Compound & Space group & System & Theory & Lowest frequency by r2SCAN with dispersion forces among the optical phonons at the zone's centre and the waves that double the cell [cm⁻¹] \\
\hline
AgScSe2 & R3m & element: Ag & r2SCAN+rVV10 & 14 \\